Q: What does r2SCAN meta-GGA give for a Ga_Ge center in GeHfO4 in P-421m, no. 113 (1 out of 4)?
A: The unit-cell edge length a is 4.647 angstrom, the c lattice constant is 6.146 angstrom, the mean distance between the dopant and its 6 nearest neighbours is 1.992 angstrom and the relative change in mean atomic volume is 1.415 %.

Task: estimate the HSE06 hybrid DFT result for a two-dimensional (2D) nanosheet of SSe3SnTi (remark: doubtful).
Answer: E_vac − E_F 6.08 eV

Q: What does PET-OMat-S (machine-learned potential) give for V2FeS4 in C2/m?
A: The E_f is -0.82 eV atom⁻¹.

Q: What does TM give for B2CoO4 in C2/c, no. 15 (remark: not the ground state)?
A: The largest atomic spin magnetic moment is 2.621 μB.